Calculated properties

We ran DFT (r2SCAN) on CsK2B4PO10 (space group P-1) and found that its energy spacing of the two uppermost valence bands is 0.01 eV.

When DyTiO3Cl (space group C2/m) is calculated with DFT (r2SCAN), the energy spacing of the two uppermost valence bands is 0.07 eV.